Calculated properties

Within DFT-PBEsol, Sr4BrCl7 (space group Pm) is found to have an electron effective mass of 0.39 electron masses.
Within HSE12, trigonal magnesium mercury sulfide MgHgS2 (space group P3m1) is found to have an electron effective mass of 0.18 electron masses.
LuIn3C6N12 (space group R3) was studied in DFT-r2SCAN, where its electron effective mass equals 0.93 electron masses.
Within TM, YAsO3 (space group R3m) is found to have an electron effective mass of 0.88 electron masses.
rhombohedral barium titanium sulfide (space group R-3c) was studied in DFT-r2SCAN (remark: doubtful: the gap is so narrow that the bands may be inverted), where its electron effective mass equals 0.28 electron masses.
Within r²SCAN+D3(BJ)-ATM, monoclinic Ba2LaSbO6 (space group C2/m) is found to have an electron effective mass of 0.62 electron masses.
rhombohedral magnesium scandium selenide (space group R-3m) was studied in r²SCAN+rVV10, where its electron effective mass equals 2.19 electron masses.
Within WC, hexagonal lanthanum copper oxide LaCuO2 (space group P6_3/mmc) is found to have an electron effective mass of 0.80 electron masses.
Within mTASK, trigonal scandium gallium aluminum nitride ScGa3Al4N8 (space group P3m1) is found to have an electron effective mass of 0.97 electron masses.
Within DFT-PBEsol, hexagonal potassium copper sulfide KCuS (space group P6_3/mmc) is found to have an electron effective mass of 0.14 electron masses.
Within DFT-r2SCAN, cubic Cd4SiGeO8 (space group F-43m) is found to have an electron effective mass of 0.25 electron masses.
Al2AsSb (space group R3m) was studied in DFT (LDA), where its electron effective mass equals 0.10 electron masses.